Crystal	Symmetry	Theory	Remark	Highest-frequency Γ mode without LO–TO splitting [cm^-1]
La3GeS2	No. 164	PET-OMat-S (machine-learned potential)	without LO-TO splitting	226
CuBiO3	No. 62	PBEsol	without LO-TO splitting	595
RuNi2Cu	P4/mmm	MACE-MPA-0 (machine-learned potential)	without LO-TO splitting	213
Ca5Ag	P4/mmm	PET-OMAD-S (machine-learned potential)	without LO-TO splitting	169
CoCu2Al8	No. 12	PBEsol	without LO-TO splitting	389
SrIr2In2	P4/nmm	PET-MAD-S 1.6 (machine-learned potential)	without LO-TO splitting	194
AuSnSb	No. 198	PBEsol	without LO-TO splitting	163
Au2GeSb	No. 166	PBEsol	without LO-TO splitting	144
Sc2SbBi	No. 57	PBEsol	without LO-TO splitting	268
Mg2Sc2Ir4B	No. 139	PBEsol	without LO-TO splitting	680
InGa4P2As3	No. 119	PET-OMat-S (machine-learned potential)	without LO-TO splitting	333
Sc2In2GaN5	No. 12	PBEsol	without LO-TO splitting	599